{"compound": "interface between In(101) and orthorhombic perovskite-structured LaScO3(001)", "method": "r2SCAN+rVV10 with HSE06 band edges", "n-SBH [eV]": 2.29}
{"compound": "Zr2Si on Si(111), with interfacial Al", "method": "r2SCAN with HSE06 band edges", "remark": "this method failed its lab check", "n-SBH [eV]": 0.45, "p-SBH [eV]": 0.67}